According to RPBE, a (102)-oriented BaAu surface in Pnma, orthorhombic (slab: large) (remark: relaxed again to a volume 8% larger than its try's) has a H adsorption energy (RPBE) of -0.409 eV.
At the r2SCAN+rVV10 level, La$_2$Bi in I4/mmm, tetragonal shows a bulk modulus K of 51 GPa.